DFT results

bond scission of adsorbed SiH2 that gives SiH* and H* on cobalt (0001)
functional: RPBE//rev-vdW-DF2
remark: no saddle was found on the path
energy of the proposed path's top above the adsorbed reactant: 0.33 eV

gas-phase dissociative electron attachment e⁻ + AlCl2(NMe2) → AlCl2⁻ + NMe2
functional: ωB97M-V//ωB97X-D3(BJ)
remark: not checked against measurements
thermochemical threshold energy at 0 K: 1.62 eV

SiO2 on Si0.75Ge0.25(001) strained to Si, Si dangling bond (backed by two Si and one Ge, a model of the Pb1 centre) near the interface, 1.0 Å into the Si0.75Ge0.25 from interface 1, total charge 0, reaction: Si• + H2 → Si-H + H
functional: RPBE
remark: one path at one site in one model; the same calculation in HSE06 missed its lab check
energy of the initial state relative to the neutral dangling bond alone and H2 in the gas: 0.43 eV
energy of the transition state relative to the neutral dangling bond alone and H2 in the gas: 1.75 eV
energy of the final state relative to the neutral dangling bond alone and H2 in the gas: 1.56 eV
reaction energy from separated reactants to separated products: 1.46 eV

bare monoclinic WO3(001), ordered monolayer of the carboxylic acid C19H38O2 (R-COOH → RCOO* + H*, R = octadecyl, H* on a surface anion), 3.69 molecules per nm², 2 per cell
functional: BEEF-vdW on rev-vdW-DF2 geometries
remark: not checked against measurements; protons moved, so the layer isn't quite the equation's product
reaction energy per molecule (from the uncoated surface and the gas, negative if favourable): -2.10 eV

α-Al2O3 [R-3c], Cl on O's site next to a vacancy of Al, charge +1, spin 1/2, about C1 symmetry, nucleus: O with 3 Al at 1.78 to 1.87 Å, 4.3 Å from the atom with the most spin
functional: HSE06 hybrid DFT
remark: the ground state is unsure
principal ¹⁷O hyperfine value (smallest in size): -1.80 MHz
principal ¹⁷O hyperfine value (middle in size): -1.95 MHz
principal ¹⁷O hyperfine value (largest in size): -15.1 MHz
core-polarization part of the isotropic ¹⁷O hyperfine coupling: 3.48 MHz

an isolated pair of neutral B and Mg atoms, lowest electronic state found
functional: scalar-relativistic r2SCAN
highest occupied orbital energy (0.7 Å apart): -4.88 eV
highest occupied orbital energy (0.8 Å apart): -4.79 eV
highest occupied orbital energy (0.9 Å apart): -4.77 eV
highest occupied orbital energy (1 Å apart): -4.77 eV
highest occupied orbital energy (1.1 Å apart): -4.78 eV
highest occupied orbital energy (1.2 Å apart): -4.83 eV

amorphous oxide with a metal composition of In:Ga:Zn = 5:1:3, 15 O atoms (those within 4 Å of the defect) at an O vacancy holding one H (charge -1; as H on metal; the missing O was bonded to 3 In and 1 Zn; nearest metals In at 1.7 Å, Zn at 2.1 Å, In at 2.5 Å, In at 2.6 Å and In at 3.4 Å)
functional: r2SCAN meta-GGA
remark: not checked against measurements; a learned potential made the glass; it may ionize in a larger cell; metals trap two of the electrons, and in HSE06 such forms are almost never as stable as charge +1; without the cell's charged background, about 0.2 eV higher per unit of positive charge
mean initial-state O 1s binding-energy shift (relative to the same atoms without the defect): -0.18 eV

gaseous TeI, name: tellurium monoiodide
functional: binary-encounter-Bethe (BEB) theory on Hartree-Fock orbitals with an ωB97M-V threshold
remark: not checked against measurements
electron-impact ionization rate coefficient (Maxwellian electrons, kT = 2 eV): 8e-16 m³/s
electron-impact ionization rate coefficient (Maxwellian electrons, kT = 3 eV): 5.1e-15 m³/s
electron-impact ionization rate coefficient (Maxwellian electrons, kT = 5 eV): 2.6e-14 m³/s
electron-impact ionization rate coefficient (Maxwellian electrons, kT = 10 eV): 1e-13 m³/s

amorphous oxide with a metal composition of In:Ga:Zn = 2:1:2, Zn atom (bonded to 4 O at 1.91 to 2.10 Å), defect-free, quenched sample 3
functional: LAK on r2SCAN geometries
remark: such values missed their lab check; a learned potential made the glass
quadrupole coupling C_Q of ⁶⁷Zn: 25.5 MHz

dehydrated amorphous SiO2 with strained, exposed Si sites and 1.4 free OH/nm², surface Si atom (bonded to 3 O, and to Cl of the adsorbate; 0.9 Å below the adsorbate-free surface's top heavy atom) beside reacted TaCl5 (inserted into a surface Si-O bond), coverage 0.69 per nm²
functional: r2SCAN+rVV10
remark: one small patch, and a learned potential made the glass; the surface is metastable, as it has a lower form; other products may be lower
shortest bond length Si-O: 1.61 Å
longest bond length Si-O: 1.63 Å
bond length Si-Cl (to the adsorbate): 2.08 Å

Al0.67Sc0.33N:B (16.7 cat%), layered hexagonal structure with the layers fixed flat, stress-free, one quasi-random Al24Sc16B8N48 cell
functional: r2SCAN+rVV10
remark: not checked against measurements
lattice constant a: 3.292 Å
lattice constant c: 4.618 Å

silicon (100) surface in the 2×1 reconstruction with one fluorine atom at each end of every dimer, etch step (*Si)CF3 + F2(g) → *SiF + CF4(g) (F2 breaking the last C-Si back bond; once the site has reacted with 2 F2; C in place of the reacting Si atom), 1.18 nm² cell
functional: HSE06-D3(BJ)//r2SCAN+rVV10
remark: its k-points omit Γ, so the gap may be too wide; may include the relief of strain in an etched pit
theoretical gap of the thin slab with its surface states (after the step, with any gaseous product gone): 2.03 eV
highest occupied level of the slab (after the step, with any gaseous product gone, relative to vacuum): -7.21 eV
lowest unoccupied level of the slab (after the step, with any gaseous product gone, relative to vacuum): -5.18 eV

zinc oxide [P63mc], slip by 1/3[-12-10] on the (10-10) plane, between atomic planes 1.87 Å apart
functional: HSE06 on r2SCAN geometries
remark: not checked against measurements
unstable stacking fault energy (relaxed only along the normal): 1212 mJ/m²

one Mg atom on free-standing monolayer GaS with one S vacancy in the upper face
functional: HSE06+rVV10 on r2SCAN+rVV10 geometries
remark: not checked against measurements; a trap on the path costs more to leave; from below, a trap on the path costs more to leave
barrier to pass through the sheet from where it lands (from above): 1.13 eV
barrier to pass through the sheet from where it lands (from below): 0.63 eV

β-Si3N4(0001) surface with 6.0 NH2/nm² and 6.0 NH/nm², reaction N-SiH2I* + H → N-SiH2* + HI (ligand's removal by a hydrogen atom; following N-H* + SiH2I2 → N-SiH2I* + HI; the grafted Si is bonded to one NH of the surface), 1.50 nm² cell
functional: r2SCAN+rVV10
remark: no other adsorption site was searched
zero-point correction to the adsorption energy before reaction: 0.04 eV

splitting of surface-bound MoOBr4 into surface-bound MoOBr3 and one bromine adatom on the molybdenum/silicon-terminated (110) face of tetragonal MoSi2
functional: optB88-vdW//rev-vdW-DF2
remark: this method puts whole depositions too far uphill
reaction energy (each species adsorbed separately): -0.68 eV

the gas-phase dissociative ionization e⁻ + SnOF → SnO + F⁺ + 2 e⁻
functional: PBE0-D3(BJ)//ωB97X-D3(BJ)
remark: not checked against measurements
thermochemical threshold energy at 0 K: 20.51 eV

gaseous OsOF2, name: difluorooxoosmium
functional: ωB97M-V//ωB97X-D3(BJ)
ground-state spin multiplicity: 1

D024 TiPt3 [P63/mmc], r2SCAN structure
functional: LAK + Boltzmann transport with a constant mean free path
remark: the same calculation in r2SCAN missed its lab check
apparent carrier density from the size of the mean Hall coefficient at 295 K: 0.168 ×10²² cm⁻³
Hall mobility at 295 K per nm of mean free path: 5.52 cm²/(V s)

clean Mo(110), acetone adsorbed, 1.12 nm² cell
functional: r2SCAN+rVV10
remark: the adsorbed molecule has a nearly broken bond
change in the cell's dipole moment on adsorption (positive if its positive end points outward): 0.34 e Å
change in work function on adsorption: -0.58 eV
zero-point correction to the adsorption energy: 0.00 eV
harmonic entropy of adsorption (250 °C, 1 bar): -199 J/(mol K)

gaseous [AlMe2(OiPr)]2, name: isopropoxodimethylaluminium dimer
functional: ωB97X-D3(BJ)
zero-point energy: 9.377 eV

Al(CH3)3 adsorbed on Al-terminated RuAl(100) precovered with 6.5 CH3 per nm², 1.07 nm² cell
functional: optB88-vdW//rev-vdW-DF2
remark: the same calculation in rev-vdW-DF2 missed its lab check on clean surfaces
adsorption energy (negative if bound): -0.59 eV

dissociative attachment (e + PS → P + S⁻, gas phase)
functional: CCSD(T)//ωB97X-D3(BJ)
remark: not checked against measurements
thermochemical threshold energy at 0 K: 2.31 eV

dissociative electron ionisation of an isolated CoF2 molecule giving neutral CoF, F⁺ and 2 outgoing electrons
functional: CCSD(T)//ωB97X-D3(BJ)
remark: not checked against measurements; a ground state's spin is unsure
thermochemical threshold energy at 0 K: 22.86 eV

molybdenite (molybdenum disulfide) [P63/mmc], tungsten-for-molybdenum substitution (W_{Mo}), 2H polytype, at the measured lattice, charge 0, atom: S with 1 W at 2.40 Å and 2 Mo at 2.41 Å, 2.4 Å from the defect
functional: r2SCAN meta-GGA
Bader charge of S (ground state): -0.64 e
change in the Bader charge of S (from the perfect crystal): -0.02 e

the gas-phase dissociative electron attachment e⁻ + ScCl2(OEt) → ScCl(OEt)⁻ + Cl
functional: B2GP-PLYP-D3(BJ)//ωB97X-D3(BJ)
remark: not checked against measurements
thermochemical threshold energy at 0 K: 4.30 eV

gas-phase dissociative ionization e⁻ + Cu(OtBu) → Cu⁺ + OtBu + 2 e⁻
functional: ωB97M-V//ωB97X-D3(BJ)
remark: not checked against measurements
thermochemical threshold energy at 0 K: 10.34 eV

titanium silicon carbide [P63/mmc], tungsten-for-titanium substitution (W_{Ti}), the lowest of the inequivalent sites
functional: r2SCAN meta-GGA
Bader charge of W: 1.68 e
magnetic moment of W: 0.0 μB
relaxation volume: -1.5 Å³
shortest W-C distance: 2.18 Å

unsupported 8-cation-layer Hf0.5Zr0.5O2 (-101) slab cleaved from the monoclinic P21/c phase, Hf and Zr in alternate planes, with 2 H2O taken up on each face per 35 Å² cell
functional: r2SCAN on r2SCAN+rVV10 geometries
remark: not checked against measurements; sensitive to the arrangement of H
magnitude of the difference between its faces' vacuum levels: 0.00 eV

Ge–O bond-breaking reaction in the etching of SiGe oxide by aqueous HF with H3O⁺, modeled by the Ge(OH)3-OSi(OH)3 cluster, 3 further explicit waters, etchant at 1 mol/L, its parts already together, associative path
functional: r2SCAN-D4/SMD//B3LYP-D4
remark: this method missed its lab check; the change with temperature is unreliable
log10 of the Eyring rate per bond in s⁻¹ (80 °C, 1 mol/L of preassociated etchant): 7.4

single H2O inserted into amorphous In-Ga-Zn oxide (3:2:1 cation ratio) as an intact molecule or an OH pair, at a site beside a void where it rests at charge 0 as two hydroxyls, with O bonded to Ga at 1.98 Å, In at 2.23 Å, In at 2.44 Å, and O bonded to Ga at 1.97 Å, In at 2.18 Å
functional: DD-PBE0
remark: a learned potential made the glass; not checked against measurements, and a related check on crystals missed; one site in one model
energy as two hydroxyls less that as the whole molecule: -0.98 eV

bond scission of adsorbed CH3C(O)N that gives CH3CN* and O* on copper (111)
functional: optB88-vdW//rev-vdW-DF2
remark: the same calculation in rev-vdW-DF2 missed its lab check
activation barrier from the adsorbed reactant: 1.06 eV